Calculated properties

DFT-r2SCAN predicts that Cu4AlS5 (I-4) has a plasma energy (minimum over polarisation directions) of 2.87 eV, an intermediate-to-maximum principal plasma frequency ratio of 1, a flat-surface absorptance averaged over the solar spectrum of 47 %, a luminous transmittance in daylight (10 nm film) of 90 %, a −Re(ε)/Im(ε) at a wavelength of 633 nm of 1.19 and a R(633 nm) of 50 %.

DFT-r2SCAN gives LaSr$_3$O$_4$ (I4/mmm, no. 139) a plasma energy (minimum over polarisation directions) of 3.30 eV, an intermediate-to-maximum principal plasma frequency ratio of 1, a flat-surface absorptance averaged over the solar spectrum of 52 %, a luminous transmittance in daylight (200 nm film) of 19 %, a −Re(ε)/Im(ε) at a wavelength of 555 nm of 0.00 and a R(555 nm) of 5 %.

DFT-r2SCAN predicts that GaCu$_3$S$_4$ (I$\bar{4}$2m, no. 121) has a plasma energy (minimum over polarisation directions) of 3.61 eV, an intermediate-to-maximum principal plasma frequency ratio of 1, a flat-surface absorptance averaged over the solar spectrum of 51 %, a luminous transmittance in daylight (10 nm film) of 91 %, a −Re(ε)/Im(ε) at a wavelength of 633 nm of 0.00 and a R(633 nm) of 14 %.

DFT-PBEsol predicts that ZnAl5 (P63/mmc) (wavelength: 633, thickness: 10) has a plasma energy (minimum over polarisation directions) of 8.69 eV, an intermediate-to-maximum principal plasma frequency ratio of 1, a R(633 nm) of 93 %, a −Re(ε)/Im(ε) at a wavelength of 633 nm of 3.51, a perceptual lightness L* of 97 and a CIELAB a* of 0.00.

DFT-r2SCAN gives Bi$_6$Nd$_{14}$O$_{15}$ (Immm, no. 71) a plasma energy (minimum over polarisation directions) of 0.14 eV, an intermediate-to-maximum principal plasma frequency ratio of 0.08, a flat-surface absorptance averaged over the solar spectrum of 54 %, a luminous transmittance in daylight (10 nm film) of 91 %, a −Re(ε)/Im(ε) at a wavelength of 633 nm of 0.00 and a R(633 nm) of 53 %.

DFT-r2SCAN predicts that BiSn$_3$Li$_8$Na$_4$ (Pm$\bar{3}$m, no. 221) has a plasma energy (minimum over polarisation directions) of 3.86 eV, an intermediate-to-maximum principal plasma frequency ratio of 1, a flat-surface absorptance averaged over the solar spectrum of 51 %, a luminous transmittance in daylight (10 nm film) of 85 %, a −Re(ε)/Im(ε) at a wavelength of 633 nm of 0.00 and a R(633 nm) of 6 %.

DFT-r2SCAN predicts that Nd$_2$La$_2$O$_5$ (C2/m, no. 12) has a plasma energy (minimum over polarisation directions) of 0.96 eV, an intermediate-to-maximum principal plasma frequency ratio of 0.90, a flat-surface absorptance averaged over the solar spectrum of 61 %, a luminous transmittance in daylight (10 nm film) of 79 %, a −Re(ε)/Im(ε) at a wavelength of 633 nm of 0.00 and a R(633 nm) of 30 %.

DFT-r2SCAN predicts that Mg14Ti7O12N9 (P-3m1) has a plasma energy (minimum over polarisation directions) of 0.00 eV, an intermediate-to-maximum principal plasma frequency ratio of 1, a flat-surface absorptance averaged over the solar spectrum of 62 %, a luminous transmittance in daylight (200 nm film) of 8 %, a −Re(ε)/Im(ε) at a wavelength of 555 nm of 0.00 and a R(555 nm) of 11 %.